DFT results

Compound & Case & Theory & Remark & Isotropic ²⁹Si hyperfine parameter A$_{iso}$ [MHz] & Anisotropic ²⁹Si hyperfine constant b (A∥ = a + 2b) [MHz] \\
\hline
c-elemental silicon & Sb–N defect pair (Sb$_{Si}$–N$_{i}$), charge +1, spin 1/2, about Cs symmetry, nucleus: Si with 1 N at 1.77 Å and 3 Si at 2.33 to 2.44 Å, 3.04 Å from the atom with the most spin & DD-PBE0 on HSE06 geometries & sensitive to the k-mesh; the isotropic part lacks core polarization & -53.7 & -1.78 \\